{"formula": "low-cristobalite SiO2(101) with 4.9 single silanol groups per square nanometre", "case": "reaction O-SiMe3* + OH → O-SiMe2(OH)* + Me (ligand's substitution by a radical; following O-H* + SiMe3(NMe2) → O-SiMe3* + HNMe2; the grafted Si is bonded to one O of the surface), lateral cell area of 1.63 nm²", "xc": "r2SCAN+rVV10", "remark": "not checked against measurements", "adsorption energy before reaction (negative if bound) [eV]": -0.29, "reaction energy (from the separated reactants to the separated products, at the best site found) [eV]": -2.17}
{"formula": "Si(100)-(2×1):Cl with one Cl on each dimer atom", "case": "etch step (*Si)2SiCl2 + Cl2(g) → (*Si)SiCl3 + *SiCl (Cl2 breaking the Si-Si back bond; once the site has reacted with 1 Cl2), A = 1.18 nm² per surface cell", "xc": "HSE06-D3(BJ)//r2SCAN+rVV10", "remark": "not checked against measurements; includes the strain of a crowded layer", "adsorption energy before reaction (negative if bound) [eV]": -0.21, "reaction energy (from the separated reactants to the product) [eV]": -2.64}